compound & space group & case & method & remark & result \\
\hline
gas-phase dissociation ZnH(NMe2)⁺ → ZnH + NMe2⁺ (rearranged) & - & - & ωB97M-V//ωB97X-D3(BJ) & not checked against measurements & dissociation energy at 0 K 1.16 eV \\
tetragonal MgZnSe$_2$ & P$\bar{4}$m2 & Re$_{\mathrm{Mg}}$, ordered alloy, elemental reference states for all atomic chemical potentials & rev-vdW-DF2 with HSE06 band edges & not checked against measurements & formation energy with Fermi level in mid gap 5.58 eV; most stable charge with Fermi level in mid gap 1 e \\
alpha-Al2O3 & R-3c & C on Al's site next to C on O's site, in its lowest form at each charge & HSE06 & not checked against measurements & transition level above valence band (0/-1) 3.52 eV; pressure coefficient of the transition level's height above the valence band (0/-1) 2 meV/GPa; pressure coefficient of the transition level's depth below the conduction band (0/-1) 50 meV/GPa \\
gaseous MoO2ClBr & - & name: bromochlorodioxomolybdenum & binary-encounter-Bethe (BEB) theory on G0W0 levels//ωB97X-D3(BJ) & not checked against measurements & peak total electron-impact ionization cross section 14.0 Å²; electron energy at the peak of the ionization cross section 79 eV \\
antipolar orthorhombic Pbca HfO$_2$ with cation fractions of 6.25% strontium and 6.25% molybdenum & - & fully relaxed, single Hf$_{28}$Sr$_2$Mo$_2$O$_{64}$ SQS & PBEsol & not checked against measurements & shortest edge of the pseudocubic cell 5.022 Å; middle edge of the pseudocubic cell 5.077 Å; longest edge of the pseudocubic cell 5.227 Å \\
interfacial diffusion of S at the Cu(111)/Ru(0001) coincidence interface & - & 13:12 surface cells in registry, relative rotation 16.1°, ruthenium strained by -2.7% and -2.7% & PBEsol & the same calculation in r2SCAN missed its lab check; an idealized interface & segregation energy from its most stable site in bulk Cu (negative if bound) -0.57 eV \\
HfZrO$_4$ (hafnium zirconate) & Pc & La$_{\mathrm{Hf}}$, polar orthorhombic phase, Hf and Zr in alternate (001) planes, charge +1, spin 1, about C1 symmetry, nucleus: Zr with 7 O at 2.03 to 2.28 Å, 8.3 Å from the atom with the most spin & DD-PBE0 on HSE06 geometries & a lower, rearranged state exists; the defect's images may have set the spin's place & quadrupole coupling eQVzz/h of ⁹¹Zr 23.9 MHz; net spin on the atom (in its Voronoi cell) 0.008 electrons \\
a-InGaZnO (In:Ga:Zn = 3:2:1) & - & O atom (of those within 4 Å) whose 1s level changes most at an O vacancy (charge 0) & r2SCAN with half a core hole & such values missed their lab check; a learned potential made the glass; some sites may ionize in a larger cell; some sites aren't minima in HSE06; some sites include a lasting rearrangement of the glass & centroid of the O K-edge absorption (over 528 to 548 eV, with 1 eV broadening, calibrated to ZnO's measured peak, mean over the 3 sites where it's bonded to 3 In) 538.29 eV; centroid of the O K-edge absorption (over 528 to 548 eV, with 1 eV broadening, calibrated to ZnO's measured peak, mean over the 7 sites where it's bonded to 1 In, 1 Ga and 1 Zn) 538.75 eV; shift of the onset of the O K-edge absorption (relative to the same atom without the defect, mean over 32 sites) -0.39 eV; shift of the onset of the O K-edge absorption (relative to the same atom without the defect, lowest of 32 sites) -1.06 eV; shift of the onset of the O K-edge absorption (relative to the same atom without the defect, highest of 32 sites) 0.24 eV; scatter (1σ) of the shift of the onset of the O K-edge absorption (over 32 sites) 0.34 eV \\
interstitial O near the interface of ZrO2/SiO2 on Si(001) & - & 6.5 Å into the Si from interface 1, the upper (001) face of Si against SiO2, bonded to 2 Si at charge 0 & r2SCAN & one site in one model; shallow levels aren't counted & stable charge across the gap of Si 0.00 e \\
bare (001)-oriented monoclinic ZrO$_2$ surface & - & ordered monolayer of the sulfonic acid C18H38O3S (R-SO3H → RSO3* + H*, R = octadecyl, H* on a surface anion), grafting density 2.48 molecules/nm², 2 per simulation cell & BEEF-vdW on rev-vdW-DF2 geometries & this kind of calculation missed its lab check; such changes were mostly too negative; the surface may rebuild to a lower form; includes a rearrangement of the surface & change in work function on coating (the step in the vacuum level, with no band bending) -0.95 eV \\
ZrSi$_2$ thermal ALD on ZrSi$_2$(021), Si-terminated (axes c < a < b), ZrI$_4$ dose followed by SiH$_2$Cl$_2$ dose & - & doses: 10 Pa for 2 s then 100 Pa for 10 s, with 5 s purges & a mean-field microkinetic model on r2SCAN+rVV10//rev-vdW-DF2 (worse than guessing on published processes) & this model missed its lab check; some by-products' volatility is assumed; no growth of ZrSi2, with solid ZrCl3 favoured; that may be false, as this functional puts deposition too far uphill & net Si growth per cycle (100 °C) 0.00 atoms/nm²; net Zr growth per cycle (100 °C) 0.00 atoms/nm²; net Si growth per cycle (200 °C) 0.00 atoms/nm²; net Zr growth per cycle (200 °C) 0.00 atoms/nm²; net Si growth per cycle (300 °C) 0.0065 atoms/nm²; net Zr growth per cycle (300 °C) 0.00 atoms/nm² \\
surface reaction H$_2$O$_2$_ads → OOH_ads + H_ads on Mo(110) with 1.8 × 10¹⁴ cm⁻² of preadsorbed CH$_2$CHCHCH$_2$ & - & supercell area of 1.12 nm² & rev-vdW-DF2 & this method missed its lab check on clean surfaces' barriers; the layer has a lower arrangement that the search missed; only an estimate, as no saddle converged; a reactant or product has no intact minimum & energy of the transition state relative to the gas-phase reactant -0.52 eV \\